First-principles data

Q: What does r²SCAN+rVV10 give for an S atom (in F4S, which has no bond to the surface; bonded to 4 F) of reacted SF6 (split into F4S (with no bond to the surface) and 2 × F (on Si)) on dimerized Si(100) (2×1) with a monolayer of F, one on each dimer atom (coverage 0.85 per nm²) (remark: other products may be lower)?
A: The smallest bond length d(S–F) is 1.55 Å, the maximum S–F bond length is 1.75 Å and the vertical offset Δz from the highest non-H atom of the pre-adsorption surface is 1.5 Å.